Formula  Space group  System  Method  Remark  Atomic volume [A^3/atom]
cubic F6HfSn  No. 225  -  HSE06  -  21.4
monoclinic Co2NiP6Si3  No. 5  (010) in-plane biaxial strain of -2.4%  SevenNet-0 (machine-learned potential)  doubtful: it relaxed to a cell whose proportions differ from the given one's by over 8%  16.2
Ti2S3Te  P3m1  -  r2SCAN+rVV10  -  21.2
rhombohedral Cu2Ir2Pd  No. 166  -  PBEsol  -  13.3
monoclinic AsBa2SbZn  No. 11  -  LDA  -  32.5
CdHfN2  R-3m  -  LDA  -  14.3
hexagonal HgSnSr  No. 186  -  r2SCAN  -  29.3
orthorhombic InSiTe4TlZn  No. 23  +0.5% uniaxial strain parallel to [100]  SevenNet-l3i5 (machine-learned potential)  -  32.3
MgSe2  I4/mcm  -  r2SCAN  -  21.0
trigonal Al3Ga2InN6  No. 156  -  PBEsol  -  11.6
orthorhombic Cu2Se3Si  No. 36  -  PBEsol  -  20.3
tetragonal MnO6SeSr2  No. 87  -  PET-OMat-S (machine-learned potential)  not the ground state  12.5
tetragonal GeRu2Sn  No. 123  -  LDA  -  14.8
Mg6GeO8  Fm-3m  -3% biaxial strain in the (001) plane  r2SCAN  -  9.4
monoclinic CClO2Pb  No. 12  -  PBEsol  -  16.1
rhombohedral As4Ga5N  No. 160  -  HSE06  -  20.5